PBEsol ΔSCF on r²SCAN+rVV10 geometries run on Si(100)-p(2×2) (clean, buckled dimers), C atom (bonded to 3 H and N; C-N 1.46 Å) of intact adsorbed HfCp(NMe2)3, θ = 0.85 nm⁻² (remark: its lab check passed, but had no case like this; partly dissociated, with a bond stretched by over 18%) finished: C 1s binding energy (referenced to the vacuum level of the adsorbate-free surface, calibrated to one measured line) = 290.53 eV
r²SCAN ΔSCF on r²SCAN+rVV10 geometries run on am-HfO2 with a surface OH concentration of 6.7 per nm², C atom (bonded to 3 H and Al, and to Hf of the surface) of intact adsorbed AlMe3, θ = 0.84 nm⁻² (remark: its lab check passed, but had no case like this; one small patch, and a learned potential made the glass; a bond of the surface opens) finished: C 1s binding energy (referenced to the vacuum level of the adsorbate-free surface, calibrated to one measured line) = 288.35 eV